Compound	System	Theory	Remark	Result
amorphous HfO2 with 6.7 OH/nm² after Mo(cht)(CO)3 → Mo(cht)(CO)2* + CO	reaction Mo(cht)(CO)2* + H2 → MoH(cht)(CO)2* + H* (with that H on an atom that held the fragment, with further changes of bonds), cell footprint 1.19 nm², gas pressure set to 10 Pa	transition-state theory on HSE06-D3(BJ)//r2SCAN+rVV10	not checked against measurements; one patch of a glass that a learned potential made; other bonds change too; the precursor's own reaction is doubtful; the product can fall back, so it assumes a further step that takes 1 s; the reference surface relaxed to a lower form; the saddle may be that of another motion; the surface rearranged as it relaxed; with estimated vibrations	log10(net TOF / s⁻¹) at 150 °C, without competing reactions -16.9; log10(net TOF / s⁻¹) at 250 °C, without competing reactions -15.7; log10(net TOF / s⁻¹) at 350 °C, without competing reactions -14.9; log10(net TOF / s⁻¹) at 450 °C, without competing reactions -14.3
clean W(110) surface	reaction [C4H9S]* + MoCl5 → Cl* + [C4H9S]MoCl4 at a full inhibitor layer of butanethiol (bound by BuSH → C4H9S* + ½ H2; 6.1 per nm²), cell footprint 1.48 nm², gas pressure set to 10 Pa	transition-state theory on rev-vdW-DF2//r2SCAN+rVV10	not checked against measurements; each molecule is taken to wait as the bound ion; from a constrained structure, not a true saddle; other bonds change too; the top may be a constrained point on the way into the layer; with estimated vibrations	lg(k_rev/s⁻¹), T = 400 °C -2.0
a-SiO2 with a surface OH coverage of 4.1 per nm²	reaction O-H* + HfCp(NMe2)3 → O-Hf(C5H5)(NMe2)2* + HNMe2 (HfCp(NMe2)3 = (cyclopentadienyl)tris(dimethylamido)hafnium) at a full inhibitor layer of (dimethylamino)dimethyl(octyl)silane (bound by SiMe2(nOct)(NMe2) + H* → SiC10H23* + C2H7N; 2.8 per nm²), simulation cell cross-section 1.45 nm²	r2SCAN+rVV10	not checked against measurements; from a constrained structure, not a true saddle; one patch of a glass that a learned potential made; the slab has a lower form	ETS relative to the separated reactants 3.66 eV; activation energy from the adsorbed state 4.73 eV; change in transition-state energy on inhibition, inhibited minus uninhibited, most favourable site on each surface 5.26 eV
bare Ru(0001)	reaction [C9H21NO3Si]H* + Ru(EtCp)2 → [C9H21NO3Si]Ru(EtCp)* + EtCpH (Ru(EtCp)2 = bis(ethylcyclopentadienyl)ruthenium) at a full inhibitor layer of (3-aminopropyl)triethoxysilane (bound by APTES → SiC9H22NO3* + ½ H2; 1.3 per nm²), 1.57 nm² cell, gas at 10 Pa	transition-state theory on optB88-vdW//r2SCAN+rVV10	not checked against measurements; from a constrained structure, not a true saddle; with estimated vibrations	log10 of the surface reaction rate constant relative to the adsorbed state, k in s⁻¹, T = 250 °C -10.1
TiN(111), with a full layer of O in the places of the next N, and H on one O in three	bis(ethylcyclopentadienyl)ruthenium adsorbed on a full inhibitor layer of 3-hexyne (bound by hexyne + H* → C6H11*; 3.1 per nm²), 1.62 nm² cell	r2SCAN+rVV10	not checked against measurements	energy change on adsorption of the intact molecule (negative if bound) -0.64 eV
clean Cu(111) surface	reaction Ru(PhEt)(Et-chd) → Ru(PhEt)* + Et-chd* (Ru(PhEt)(Et-chd) = (1-ethyl-1,4-cyclohexadiene)(ethylbenzene)ruthenium) at a full inhibitor layer of pyridine (bound by pyridine → C5H4N* + ½ H2; 4.7 per nm²), less one molecule per cell,, simulation cell cross-section 1.48 nm²	rev-vdW-DF2//r2SCAN+rVV10	not checked against measurements; the inhibitors move aside, over an unknown barrier	E(adsorbed products) − E(separated reactants) 0.33 eV
β-Si3N4(0001) with 6.0 Cl and 6.0 NH per nm²	tricarbonyl(trimethylenemethane)ruthenium adsorbed, 1.50 nm² cell, gas at 10 Pa	transition-state theory on r2SCAN+rVV10	not checked against measurements	log10 of the equilibrium fractional coverage by the intact molecule at 250 °C, ignoring reactions -10.1
bare Mo(110)	reaction MoF6 → MoF4* + F* + F* at a full inhibitor layer of pyridine (bound by pyridine → C5H4N* + ½ H2; 4.6 per nm²), less one molecule per cell,, 1.54 nm² cell	r2SCAN+rVV10	an unconfirmed saddle; the inhibitors move aside, over an unknown barrier	smallest of 3 reacting Mo–F interatomic distances at the saddle point 2.15 angstrom; transition-state Mo···F separation, maximum of 3 reacting pairs 2.86 angstrom; reacting Mo···Mo separation at the saddle point 3.23 angstrom
Si(110), with one H on each top Si atom	reaction Ru(tmm)(CO)3 → Ru(tmm)(CO)2* + CO (Ru(tmm)(CO)3 = tricarbonyl(trimethylenemethane)ruthenium), 1.25 nm² cell	r2SCAN+rVV10	this method missed its lab check on barriers	activation energy from the adsorbed state 1.83 eV; ETS relative to the separated reactants 1.46 eV
hydroxylated monoclinic ZrO2(-111) with 4.5 bridging OH nm⁻²	HfCl4 adsorbed on a full inhibitor layer of acetic acid (bound by AcOH + OH* → C2H3O2* + H2O; 4.5 per nm²), less one molecule per cell,, simulation cell cross-section 1.33 nm²	rev-vdW-DF2//r2SCAN+rVV10	not checked against measurements	energy change on adsorption of the intact molecule (negative if bound) -1.85 eV